DFT results

Calculations on UAs2 (P4/nmm) with DFT (r2SCAN) yield a local spin moment on U of 1.89 μB. In experiments on UAs2 (P4/nmm), the ordered moment is 1.6 μB (tetragonal, for U, neutron diffraction).
With revPBE+D3, we obtain for USi2 (I41/amd) a local spin moment on U of 1.46 μB.
Calculations on URu2Si2 (I4/mmm) with HSEsol yield a local spin moment on U of 2.30 μB. In the lab, URu2Si2 (I4/mmm) shows an ordered moment of 0.03 μB (for U, low temperature ordered moment).
Calculations on U3Si (I4/mcm) with revTPSS yield a local spin moment on U of 0.00 μB.